Simulation summary

According to r2SCAN+SOC, Na3LiBe2F8 (P21/c) has a spin splitting ΔE_VB of 0.00 meV, a k-linear spin-splitting coefficient of the valence band of 0.00 eV Å, a spin-orbit-induced spin splitting in the conduction band of 0.00 meV and a conduction band spin splitting parameter α_c of 0.00 eV Å.